Calculated properties

Formula, Symmetry, System, Functional, Remark, Principal ¹⁷⁷Hf hyperfine value (smallest in size) [MHz], Principal ¹⁷⁷Hf hyperfine value (middle in size) [MHz], Principal ¹⁷⁷Hf hyperfine value (largest in size) [MHz]
monoclinic HfO2, P21/c, "Pb on Hf's site, charge -1, spin 1/2, about C1 symmetry, nucleus: Hf with 7 O at 1.99 to 2.25 Å, 3.93 Å from the atom with the most spin", HSE06, this charge is never the stable one; the isotropic part lacks core polarization, 5.01, 5.32, 7.72